Formula, Space group, Case, Method, Result
rock-salt ScN, Fm-3m, "(110) surface, 15.8 Å film", PBEsol, surface energy per unit area 2.90 J m-2
BaSrGa8, C2/m, -, PBE+D3(BJ), density of states within about 0.4 eV of the Fermi energy 0.280 states/eV per atom
L11 PtCu, -, "(11-20) surface, 6.8 Å thick layer", LDA, work function Φ 4.92 eV
Pt2Si3, P63/mmc, "(0001) surface, 6.1 Å film", revPBE+SOC, density of states within about 0.2 eV of the Fermi energy 0.361 states/eV per atom